DFT results

## amorphous InGaZnO_x (In/Ga/Zn molar ratio 1/3/6), O atom (bonded to 1 Ga and 2 Zn at 1.81 to 1.98 Å), defect-free, quenched sample 6
LAK on r²SCAN geometries results
remark: such values missed their lab check; a learned potential made the glass
quadrupole coupling C_Q of ¹⁷O: 3.87 MHz

## amorphous In-Ga-Zn oxide (In:Ga:Zn = 2:1:3), O atom (bonded to 1 Ga and 2 Zn; 3.69 Å from the defect) at an O vacancy (charge 0; the missing O was bonded to 1 In, 1 Ga and 1 Zn; nearest metals Ga at 1.7 Å, Zn at 1.7 Å, In at 2.2 Å, In at 3.0 Å and Zn at 3.3 Å)
r2SCAN results
remark: such values missed their lab check; a learned potential made the glass
quadrupole coupling C_Q of ¹⁷O: 4.83 MHz
field-gradient asymmetry η: 0.62

## amorphous InGaZnO_x (In/Ga/Zn molar ratio 10/1/1), O atom (bonded to 3 In and 1 Ga; 3.65 Å from the defect) at an O vacancy (charge +2; the missing O was bonded to 4 In; nearest metals In at 2.1 Å, In at 2.2 Å, In at 2.5 Å, In at 2.7 Å and In at 3.0 Å)
LAK on r²SCAN geometries results
remark: such values missed their lab check; a learned potential made the glass; includes a lasting rearrangement of the glass
quadrupole coupling C_Q of ¹⁷O: 1.99 MHz

## In-Ga-O in the amorphous phase (In:Ga at. ratio 1:5), O atom (bonded to 3 Ga; 3.56 Å from the defect) at an O vacancy holding two H (charge 0; as two H on metals; the missing O was bonded to 1 In and 2 Ga; nearest metals Ga at 2.0 Å, In at 2.0 Å, Ga at 2.4 Å, Ga at 3.0 Å and Ga at 3.2 Å)
r2SCAN results
remark: such values missed their lab check; a learned potential made the glass
quadrupole coupling C_Q of ¹⁷O: 4.82 MHz
field-gradient asymmetry η: 0.43

## amorphous In-Zn oxide (In:Zn = 5:1), O atom (bonded to 3 In and 1 Zn; 3.64 Å from the defect) at an O vacancy with one H 3.7 Å away (charge -1; as H on metal; the missing O was bonded to 3 In; the metals nearest to the vacant site are In at 1.9 Å, In at 2.0 Å, In at 2.4 Å, In at 2.7 Å and Zn at 4.0 Å)
r2SCAN results
remark: such values missed their lab check; a learned potential made the glass; the structure isn't a minimum in HSE06; it may ionize in a larger cell; metals trap two of the electrons, and in HSE06 such forms are almost never as stable as charge +1
quadrupole coupling C_Q of ¹⁷O: -2.82 MHz
field-gradient asymmetry η: 0.56

## amorphous Ga-Zn oxide (Ga:Zn = 1:1), O atom (bonded to 1 Ga and 2 Zn; 3.05 Å from the defect) at an O vacancy with one H 4.0 Å away (charge -1; as H on metal; the missing O was bonded to 2 Ga and 2 Zn; the metals nearest to the vacant site are Ga at 1.3 Å, Zn at 1.8 Å, Zn at 2.1 Å, Zn at 3.2 Å and Zn at 3.4 Å)
r2SCAN results
remark: such values missed their lab check; a learned potential made the glass; metals trap two of the electrons
quadrupole coupling C_Q of ¹⁷O: 4.69 MHz
field-gradient asymmetry η: 0.51

## amorphous InGaZnO_x (In/Ga/Zn molar ratio 1/4/1), O atom (bonded to 2 Ga and 1 Zn at 1.83 to 1.99 Å), defect-free, quenched sample 3
LAK on r²SCAN geometries results
remark: such values missed their lab check; a learned potential made the glass
quadrupole coupling C_Q of ¹⁷O: 5.40 MHz

## amorphous In-Ga-Zn oxide (In:Ga:Zn = 2:1:1), O atom (neighbours Zn at 1.87 Å (which has 4 O), Ga at 1.93 Å (5 O), In at 2.11 Å (5 O); 2.56 Å from the defect) at interstitial H (charge -1; as H on metal; nearest metals In at 1.8 Å, In at 2.1 Å, In at 2.8 Å, Ga at 3.1 Å and In at 3.2 Å)
LAK on r²SCAN geometries results
remark: such values missed their lab check; a learned potential made the glass; usually not the lowest form at this charge
quadrupole coupling C_Q of ¹⁷O: 4.65 MHz
field-gradient asymmetry η: 0.58

## Ga-Zn-O in the amorphous phase (Ga:Zn at. ratio 5:1), O atom (bonded to 2 Ga and 1 Zn; 2.42 Å from the defect) at an O vacancy with one H 2.4 Å away (charge -1; as H on metal; the missing O was bonded to 2 Ga and 1 Zn; the metals nearest to the vacant site are Ga at 1.5 Å, Zn at 1.7 Å, Ga at 2.1 Å, Ga at 2.6 Å and Ga at 2.9 Å)
HSE06 on r²SCAN geometries results
remark: such values missed their lab check; a learned potential made the glass; metals trap two of the electrons
quadrupole coupling C_Q of ¹⁷O: 5.50 MHz

## amorphous InGaZnO_x (In/Ga/Zn molar ratio 5/1/3), O atom (bonded to 2 In and 2 Zn; 2.80 Å from the defect) at interstitial H (charge -1; as a hydroxyl; nearest metals In at 2.5 Å, In at 2.5 Å, Zn at 2.5 Å, In at 2.6 Å and In at 2.7 Å)
r2SCAN results
remark: such values missed their lab check; a learned potential made the glass; it may ionize in a larger cell; metals trap two of the electrons, and in HSE06 such forms are almost never as stable as charge +1; includes a lasting rearrangement of the glass
quadrupole coupling C_Q of ¹⁷O: 2.85 MHz
field-gradient asymmetry η: 0.80

## amorphous InGaZnO_x (In/Ga/Zn molar ratio 3/2/1), O atom (bonded to 1 In, 1 Ga and 1 Zn; 3.07 Å from the defect) at an O vacancy (charge +2; the missing O was bonded to 4 In; nearest metals In at 2.2 Å, In at 2.4 Å, In at 2.5 Å, In at 2.5 Å and In at 3.0 Å)
r2SCAN results
remark: such values missed their lab check; a learned potential made the glass
quadrupole coupling C_Q of ¹⁷O: 4.07 MHz
field-gradient asymmetry η: 0.76

## amorphous InGaZnO_x (In/Ga/Zn molar ratio 1/2/1), O atom (bonded to 1 In and 2 Ga; 3.68 Å from the defect) at an O vacancy holding one H (charge +1; as H on metal; the missing O was bonded to 1 In and 2 Ga; nearest metals Ga at 1.8 Å, Ga at 2.2 Å, In at 3.3 Å, In at 3.4 Å and Ga at 3.5 Å)
r2SCAN results
remark: such values missed their lab check; a learned potential made the glass
quadrupole coupling C_Q of ¹⁷O: 5.37 MHz
field-gradient asymmetry η: 0.79

## amorphous Ga-Zn oxide (Ga:Zn = 1:2), O atom (bonded to 1 Ga and 3 Zn; 3.91 Å from the defect) at interstitial H (charge -1; as a hydroxyl; nearest metals Zn at 2.4 Å, Zn at 2.5 Å, Ga at 2.6 Å, Zn at 2.7 Å and Ga at 3.2 Å)
LAK on r²SCAN geometries results
remark: such values missed their lab check; a learned potential made the glass; the structure isn't a minimum in HSE06; metals trap two of the electrons, and in HSE06 such forms are almost never as stable as charge +1; includes a lasting rearrangement of the glass
quadrupole coupling C_Q of ¹⁷O: -1.84 MHz

## amorphous In-Ga-Zn oxide (In:Ga:Zn = 2:3:1), O atom (bonded to 2 In, 1 Ga and 1 Zn; 3.62 Å from the defect) at interstitial H (charge -1; as a hydroxyl; nearest metals Ga at 2.4 Å, Zn at 2.6 Å, In at 2.8 Å, Ga at 3.0 Å and Ga at 3.1 Å)
LAK on r²SCAN geometries results
remark: such values missed their lab check; a learned potential made the glass; metals trap two of the electrons, and in HSE06 such forms are almost never as stable as charge +1; includes a lasting rearrangement of the glass
quadrupole coupling C_Q of ¹⁷O: 3.17 MHz

## amorphous In-Zn oxide (In:Zn = 1:1), O atom (bonded to 4 In; to 3 In without the defect; 3.20 Å from the defect) at an O vacancy (charge +2; the missing O was bonded to 3 In and 1 Zn; nearest metals Zn at 1.8 Å, In at 2.5 Å, In at 2.7 Å, In at 2.7 Å and Zn at 3.0 Å)
HSE06 on r²SCAN geometries results
remark: such values missed their lab check; a learned potential made the glass; includes a lasting rearrangement of the glass
quadrupole coupling C_Q of ¹⁷O: 1.64 MHz

## amorphous InGaZnO4 (a-InGaZnO4), O atom (bonded to 1 Ga and 3 Zn; 3.83 Å from the defect) at an O vacancy holding one H (charge -1; as H on metal; the missing O was bonded to 2 In, 1 Ga and 1 Zn; nearest metals In at 1.8 Å, Zn at 1.9 Å, Ga at 2.3 Å, In at 2.6 Å and Zn at 3.0 Å)
HSE06 on r²SCAN geometries results
remark: such values missed their lab check; a learned potential made the glass; it may ionize in a larger cell; metals trap two of the electrons, and in HSE06 such forms are almost never as stable as charge +1
quadrupole coupling C_Q of ¹⁷O: 5.13 MHz